Computed values

Compound & System & Functional & Remark & e²qQ/h (⁹¹Zr) [MHz] & Asymmetry parameter of the electric-field-gradient (EFG) tensor \\
\hline
m-zirconium(IV) oxide & nearest-neighbor V$_{\mathrm{O}}$–V$_{\mathrm{O}}$ pair, charge +1, spin 1/2, on the O site with 4 Zr at a mean 2.21 Å and the O site with 3 Zr at a mean 2.09 Å, about C1 symmetry, nucleus: Zr with 7 O at 2.05 to 2.28 Å, 6.3 Å from the atom with the most spin & HSE06 & not checked against measurements; the sign means little, as η is near 1 & 27.1 & 0.98 \\